Computed values

* a-HfO2 (6.7 OH/nm²), reaction C3H7Cl2Si* + H* → C3H8 + Cl2Si* at a full inhibitor layer of trichloro(propyl)silane (bound by Si(nPr)Cl3 + H* → SiC3H7Cl2* + HCl; 2.5 per nm²), cell footprint 1.19 nm²: transition-state theory on HSE06-D3(BJ)//r2SCAN+rVV10 (remark: r2SCAN+rVV10 missed its lab check on layers' densities and losses; a lower path may exist; one patch of a glass that a learned potential made; with estimated vibrations) common logarithm of the forward-reaction rate coefficient in s⁻¹ at 250 °C -11.0
* a-Al2O3 (7.2 OH/nm²), reaction HBpin → B(pin)* + H* (HBpin = pinacolborane), cell footprint 1.11 nm²: r2SCAN+rVV10 (remark: not checked against measurements; one patch of a glass that a learned potential made; the product is barely a minimum; the slab has a lower form) reaction energy before product desorption, relative to the separated reactants -0.45 eV
* the gas-phase dissociative ionization e⁻ + Mo(CO)2(NH3) → Mo(CO)(NH3) + CO⁺ + 2 e⁻: PBE0-D3(BJ)//ωB97X-D3(BJ) (remark: not checked against measurements; a ground state's spin is unsure) 0 K thermochemical threshold energy 15.92 eV
* disilicon dinitride oxide (Cmc21), Ta in an interstitial position (Ta_i): hybrid DFT (HSE06) (remark: a lower state may be missing; this method missed its lab check) lowest thermodynamically stable charge state -3 e
* reaction Rh(CH3C(O)CHC(CH2)O)* → Rh* + CH3C(O)CHC(CH2)O* on Si-terminated MnP-type RhSi(011) (axes b < a < c): optB88-vdW//rev-vdW-DF2 (remark: the same calculation in rev-vdW-DF2 missed its lab check) forward barrier Ea,fwd, referenced to the adsorbed reactant 1.02 eV
* a-InGaZnO4 obtained at a quenching rate of 270 K ps⁻¹, Zn atom (neighbours O at 1.85, 1.85 and 2.13 Å; nearest metal In at 3.23 Å; 1.99 Å from the defect) at an O vacancy (charge +2; the missing O was bonded to 2 In and 1 Zn; nearest metals Zn at 2.0 Å, In at 2.0 Å, In at 2.6 Å, Ga at 3.1 Å and Ga at 3.2 Å): DFT (r2SCAN) (remark: not checked against measurements; a learned potential made the glass; without the cell's charged background, about 0.2 eV higher per unit of positive charge; with the core hole its sign may differ) initial-state Zn 1s core-level binding energy shift relative to the Zn average in the defect-free film 0.85 eV, initial-state contribution to the Zn 1s binding energy shift, referenced to the same atom with no defect present 1.59 eV
* one Hf atom on free-standing graphene with a six-atom hole (one ring) whose 6 rim atoms each carry one H: HSE06+rVV10 on r2SCAN+rVV10 geometries (remark: the same calculation in r2SCAN+rVV10 missed its lab check; a lower state that displaces an atom of the sheet isn't counted) E_sheet + E_free atom − E_sheet+atom at the most stable site 2.16 eV, relative energy of the deepest site (zero: adatom on pristine sheet) -0.53 eV
* gallium mononitride (P63mc), wurtzite-type, sheared along [0001] on (10-10) with the remaining stresses relaxed to zero: DFT (r2SCAN) separation of the gallium–nitrogen neighbours most extended by the load when sheared to 17.5% strain 2.014 angstrom, separation of the gallium–nitrogen neighbours most extended by the load when sheared to 21% strain 2.035 angstrom, separation of the gallium–nitrogen neighbours most extended by the load when sheared to 24.5% strain 2.062 angstrom, separation of the gallium–nitrogen neighbours most extended by the load when sheared to 28% strain 2.093 angstrom, separation of the gallium–nitrogen neighbours most extended by the load when sheared to 31.5% strain 2.127 angstrom
* wurtzite-phase Al0.67Sc0.33N (0001) layer between two grounded Ti-terminated TiN (111) contacts, 8 cation planes thick, ordered alloy with zigzag chains of the rarer cation, rock-salt TiN strained to fit the film, abrupt single-domain model, with 1 N added for each outermost cation at its top interface, polarized away from the top interface: r2SCAN+rVV10 (remark: not checked against measurements) mean cation–anion relative polar displacement along the plane normal in the bulk 0.50 angstrom
* bulk GaAs (F-43m) in which 1.56% of the gallium sites are occupied by beryllium (impurity density 3.4×10²⁰ cm⁻³), periodic neutral impurities, r2SCAN lattice of the undoped host, spin-orbit coupling neglected: DFT (r2SCAN) (remark: not checked against measurements) hole Fermi energy Ev − EF of the undoped host at equal hole density in the rigid-band approximation 0.143 eV, density of states at EF with the host bands unperturbed and EF shifted to give the same hole concentration 3.7e+21 per eV per cm³
* near-interface N dangling bond back-bonded to two Si for Si3N4 on Si(001), 0.4 Å into the Si from interface 1, total charge 0, reaction: N• + H2 → N-H + H: LC-ωPBE (remark: one path at one site in one model; the released atom ends up bonded, not free; not checked against measurements) energy of the transition state with respect to the neutral dangling bond plus free H2 1.26 eV, reaction energy ΔEr with non-interacting reactants and non-interacting products 0.00 eV
* P at the Σ11 (113) symmetric tilt boundary about [1-10] in fcc Cu, occupying Cu lattice sites, 4.72 solutes per nm²: DFT (r2SCAN) nearest-neighbour P–Cu spacing (minimum) 2.37 angstrom, QTAIM (Bader) atomic charge of the P solute -0.54 e, grain boundary expansion relative to the clean boundary, measured along the boundary normal 0.00 angstrom
* interstitial H at the Si-terminated CoSi2(111)/Ti(0001) coincidence interface, areal solute density 1/0.86 nm⁻², commensurate 7:12 surface cells, θ = 10.9°, ε(Ti) = -2.2%, -2.2%: DFT-PBEsol (remark: the same calculation in r2SCAN missed its lab check; an idealized interface, with no sites tried inside the Ti; the partner has distorted; the fracture surfaces are metastable; the interface was relaxed in a higher electronic state; the conductor would break within itself first) effect of solute on work of separation, per solute atom, Rice-Wang (positive = cohesion-enhancing, negative = embrittling), CoSi2-side fracture surface carrying the solute 0.37 eV
* amorphous In-Ga-Zn oxide (In:Ga:Zn = 1:3:2), O atom (bonded to 3 In and 1 Zn at 2.02 to 2.23 Å), defect-free, quenched sample 2: LAK on r2SCAN geometries (remark: such values missed their lab check; a learned potential made the glass) oxygen-17 quadrupolar coupling C_Q -2.01 MHz
* a free-standing (001) film of 6 cation layers cut from polar orthorhombic (Pca21) ZrO2, polar axis c, 1×2 cell, with 1 × (F⁻ added on the positive face and O replaced by F on the negative face) per 53 Å² cell: HSE06 on r2SCAN+rVV10 geometries (remark: not checked against measurements; includes the effect of the field from its faces' net charge; rough, as the bare film leaves this phase) reaction energy per pair of surface charges added to the bare film, consuming HF and releasing H2O (negative = favorable) -1.561 eV
* the reaction Al(CH3)I* → Al(CH3)* + I* on Al-terminated Al3Ti(110): rev-vdW-DF2 (remark: this method puts whole depositions too far uphill) ΔE_rxn (species adsorbed separately) 0.11 eV
* zinc blende AlN doped with 16.7% B on the cation sites, σ = 0, single SQS configuration, Al40B8N48: DFT-PBEsol (remark: not checked against measurements) total energy relative to the wurtzite structure 22.3 meV per formula unit
* HfO2/SiO2 on Si(001), Si dangling bond (backed by two Si and one O) with added Cl (charge 0; 0.2 Å into the Si from the Si/SiO2 interface at the channel's upper face; nearest its centre are Cl at 1.0 Å, Si at 1.0 Å and O at 2.3 Å) in a stack: PBEsol on HSE06 geometries (remark: atoms' shifts narrowly missed their lab check; one small model of the interface) defect-induced initial-state O 1s core-level shift for one atom 3.4 Å from the defect center -0.01 eV, defect-induced initial-state Si 2p core-level shift for one atom 3.6 Å from the defect center -0.04 eV, defect-induced initial-state Si 2p core-level shift for one atom 3.7 Å from the defect center 0.00 eV, mean initial-state O 1s core-level shift (CLS) in binding energy due to the defect for 2 atoms at 3.8 Å from its centre -0.05 eV, defect-induced initial-state Si 2p core-level shift for one atom 3.8 Å from the defect center -0.02 eV, defect-induced initial-state Si 2p core-level shift for one atom 3.9 Å from the defect center 0.13 eV
* zinc-blende SiGe (F-43m), interstitial Si (Si_i), an ordered alloy, charge -1, spin 1/2, about C1 symmetry, nucleus: Si with 4 Ge at 2.38 to 2.40 Å, 5.17 Å from the atom with the most spin, the lower in isotropic coupling's size of 2 such: r2SCAN on HSE06 geometries (remark: the state is in doubt; probably depends on the cell's size) N↑ − N↓ in the atom's Voronoi cell 0.012 electrons
* amorphous In-Ga oxide (In:Ga = 1:2), In atom (neighbours O at 2.08, 2.14, 2.20, 2.30 and 2.57 Å; H at 1.77 Å; nearest metal Ga at 3.05 Å; 1.77 Å from the defect) at an O vacancy holding one H (charge -1; as H on metal; the missing O was bonded to 4 In; nearest metals In at 2.0 Å, In at 2.1 Å, In at 2.2 Å, In at 2.8 Å and Ga at 3.3 Å): r2SCAN ΔSCF (remark: not checked against measurements; a learned potential made the glass; metals trap two of the electrons, and in HSE06 such forms are almost never as stable as charge +1; without the cell's charged background, about 0.2 eV higher per unit of positive charge) XPS chemical shift ΔEb of the In 3d level relative to its mean in the defect-free film -0.34 eV
* the reaction SiH* → H* + Si* on Si-terminated NiSi2(111): harmonic transition-state theory on optB88-vdW//rev-vdW-DF2 (remark: the same calculation in rev-vdW-DF2 missed its lab check on barriers; no saddle, and the path may rise further) log10 k_fwd (s⁻¹) at 200 °C 11.8, log10 k_fwd (s⁻¹) at 300 °C 12.0, log10 k_fwd (s⁻¹) at 400 °C 12.2, log10 of the reverse rate coefficient in s⁻¹ per surface site at 300 °C, for unit coverages of the reacting species 9.5
* reaction (Cp)* → cyclo[CCHCHCHCH]* + H* on Rh(111) precovered with 9.9 O per nm², 1.01 nm² of surface per periodic cell: RPBE//rev-vdW-DF2 (remark: not checked against measurements; the layer rearranges into a higher form than its reference, and a lower one may exist; the search may have missed a lower arrangement of the layer) ΔE_rxn (species adsorbed separately) 1.12 eV
* post-reaction complex of the ligand exchange PtF6 + Al(CH3)3 → Pt(CH3)F5 + Al(CH3)2F in the gas phase, on the triplet surface: ωB97M-V//ωB97X-D3(BJ) (remark: not checked against measurements; strong spin-orbit coupling is left out) enthalpy at 298 K with respect to the infinitely separated reactants -643.8 kJ mol⁻¹
* Cl-covered AlN(10-10) at a coverage of 4.3 Cl atoms/nm², starting from the clean surface, simulation cell with a 0.93 nm² cross-section parallel to the surface: rev-vdW-DF2//r2SCAN+rVV10 (remark: a rebuilt layer, which a real surface needn't reach) vacuum level offset between the modified and unmodified surfaces (modified minus unmodified), referenced to the bulk-like region of the slab 1.54 eV